At the SCAN level, B2 LiAu (1 + 1 superlattice) shows a density of electronic states g(E) within roughly 0.4 eV on either side of the Fermi level of 0.221 states/eV per atom.
According to r2SCAN, Ni3Cu2Pt (No. 12) has a density of electronic states g(E) within roughly 0.4 eV on either side of the Fermi level of 0.931 states/eV per atom, a spin polarisation in the vicinity of the Fermi level of -62.40 %, a highest Γ-point phonon frequency of the simulation cell of 269.4 cm-1, a largest on-site spin moment of 0.715 μB and a NiPt–NiCu mixing energy (R-3m endmembers as reference) of -7.912 meV/atom.
At the AM05 level, Hf6Nb2MoIn3 (Cmmm) shows a density of electronic states g(E) within roughly 0.4 eV on either side of the Fermi level of 0.808 states/eV per atom.
At the HSE06 level, ZnPbBiSb (No. 9) shows a density of electronic states g(E) within roughly 0.4 eV on either side of the Fermi level of 0.104 states/eV per atom.